Formula & Symmetry & System & Method & Remark & Result \\
\hline
BRh6Sn4 & #194 & neutral Rh vacancy (V_Rh), supercell size: 44 atoms & r²SCAN & - & density of states within about 0.4 eV of the Fermi level 0.283 states/eV per atom \\
chrome carbide & #63 & Mo on the Cr site (Mo_Cr) (site 2 of 2), 1-in-18 replacement & PBEsol & - & substitution energy 0.37 eV \\
ordered MgZr0.5Ti0.5O3 & #146 & - & PBEsol & - & formation energy -3.12 eV per atom \\
GaGeMg2 & #11 & - & LDA & - & density of states within about 0.4 eV of the Fermi level 0.252 states/eV per atom \\
ordered Ga0.7Al0.3 & #2 & neutral antisite Ga on the Al sublattice (Ga_Al) (next to 2 Al and 10 Ga), supercell size: 30 atoms & PBEsol & doubtful & density of states within about 0.4 eV of the Fermi level 0.353 states/eV per atom \\
GaHRbSb & #156 & Si on the Sb site (Si_Sb), 1-in-9 replacement & r²SCAN & - & calculated widest gap near the Fermi level 1.145 eV; calculated gap between filled and empty levels 0.000 eV \\
AgBaMg2Zn & #107 & - & PBEsol & - & bulk modulus 38 GPa \\
BaBiLi & #129 & - & PET-OMAD-S (machine-learned potential) & - & shear modulus (Hill average) 17.46 GPa; Young's modulus (Hill average) 42.26 GPa; elastic constant C11 54.55 GPa; elastic constant C12 9.21 GPa; elastic constant C13 12.92 GPa; elastic constant C33 40.77 GPa \\